Q: What does transition-state theory on HSE06-D3(BJ)//r2SCAN+rVV10 with a CCSD(T) cluster correction give for the reaction O-H* + O-Cu(dmap)* → (O)2Cu* + Hdmap (later ligand exchange; following O-H* + Cu(dmap)2 → O-Cu(dmap)* + Hdmap; the grafted Cu is bonded to one O of the surface; dmap = 1-dimethylamino-2-propoxo) on amorphous SiO2 with 4.1×10¹⁴ OH/cm² (1.45 nm² cell) (remark: r2SCAN+rVV10 missed its lab check on barriers; may be largely strain; one patch of a glass that a learned potential made; the products lie above the transition state)?
A: The log10 kIS→TS (k in s⁻¹, IS = start of the path) at 100 °C is 10.7, the log10 kIS→TS (k in s⁻¹, IS = start of the path) at 200 °C is 11.1, the log10 kIS→TS (k in s⁻¹, IS = start of the path) at 300 °C is 11.4 and the log10 kIS→TS (k in s⁻¹, IS = start of the path) at 400 °C is 11.7.

Q: What does transition-state theory on rev-vdW-DF2//r2SCAN+rVV10 give for the etch step (*Ge)GeH2F → *GeH + GeHF(g) (GeHF leaving) on Ge(111), with one H on each top Ge atom (1.25 nm² cell) (remark: r2SCAN+rVV10 missed its lab check on barriers; the products lie above the transition state)?
A: The log10(k/s⁻¹) for barrier crossing at 25 °C is -10.7, the log10(k/s⁻¹) for barrier crossing at 250 °C is -0.5 and the log10(k/s⁻¹) for barrier crossing at 600 °C is 4.9.